DFT results

crystal  system  theory  remark  result
layered hexagonal (held flat) GaN with Ti on 18.8% of the cation sites and compensating vacancies on 6.25% of the cation sites  stress-free, one quasi-random Ga36Ti9N48 cell  LDA  not checked against measurements  a-axis lattice constant 3.315 Å; lattice constant c 4.507 Å
cubic rocksalt (B1) ZnO with 4.17% calcium substitution on the cation sublattice  stress-free, one quasi-random Zn46Ca2O48 cell  r²SCAN  not checked against measurements  a-axis lattice constant 4.289 Å
wurtzite Al0.75Sc0.25N with Zr on 6.25% of the cation sites and compensating vacancies on 2.08% of the cation sites  (0001) film at +1% biaxial strain, one quasi-random Al32Sc12Zr3N48 cell  PBEsol  not checked against measurements  a-axis lattice constant 3.317 Å; lattice constant c 4.841 Å
wurtzite AlN with Sr on 4.17% of the cation sites and Sn on 4.17% of the cation sites  stress-free, one quasi-random Al44Sr2Sn2N48 cell  r²SCAN  not checked against measurements  a-axis lattice constant 3.159 Å; lattice constant c 5.053 Å
(001)-oriented SrTiO3/BaZrO3 perovskite superlattice  2 and 2 cation planes in turn, stress-free, space group Pc, pseudocubic axes a ≤ b  LDA  not checked against measurements  a-axis lattice constant 4.029 Å; cell length b 4.029 Å; lattice parameter c 3.989 Å; cell volume per formula unit 64.75 Å3; mean interoctahedral B–X–B bond angle 165.8 °; max. cell-angle deviation from 90° 0.2 °
wurtzite GaN with Lu on 16.7% of the cation sites  (0001) film at -3% biaxial strain, one quasi-random Ga40Lu8N48 cell  r2SCAN+rVV10  not checked against measurements  a-axis lattice constant 3.167 Å; lattice constant c 5.350 Å
perovskite-type SmScO3  stress-free, space group Pnma, pseudocubic axes a ≤ b ≤ c  r2SCAN+rVV10  -  a-axis lattice constant 3.971 Å; cell length b 3.984 Å; lattice parameter c 3.984 Å; cell volume per formula unit 62.96 Å3
Pca2_1 Hf0.5Zr0.5O2:(La,Ge) with 6.25% La and 3.12% Ge on the cation sublattice and 1.56% charge-compensating V_O on the O sublattice  stress-free, one quasi-random Zr15Hf14La2GeO63 cell  r2SCAN+rVV10  not checked against measurements  a-axis lattice constant 5.285 Å; b-axis length 5.087 Å; lattice constant c 5.114 Å
zinc blende AlN with Ca on 25% of the cation sites and Si on 25% of the cation sites  stress-free, one quasi-random Al24Ca12Si12N48 cell  r2SCAN+rVV10  not checked against measurements  a-axis lattice constant 4.521 Å
AlN (wurtzite), B content 8.33% and Lu content 8.33% of cation sites  stress-free, one quasi-random Al40B4Lu4N48 cell  HSE06  not checked against measurements  a-axis lattice constant 3.123 Å; lattice constant c 4.941 Å
Zr-alloyed RP Sr4Ti3O10 (1 Ti → Zr per 2 f.u.)  stress-free, space group C2/m, the ideal Ruddlesden-Popper cell's axes a ≤ b  r2SCAN+rVV10  not checked against measurements  a-axis lattice constant 3.914 Å; cell length b 3.914 Å; lattice parameter c 28.414 Å; cell volume per formula unit 217.64 Å3; mean interoctahedral B–X–B bond angle 172.9 °
AlN (wurtzite), Ca content 8.33% and Si content 8.33% of cation sites  (0001) film at -3% biaxial strain, one quasi-random Al40Ca4Si4N48 cell  PBEsol  not checked against measurements  a-axis lattice constant 3.054 Å; lattice constant c 5.141 Å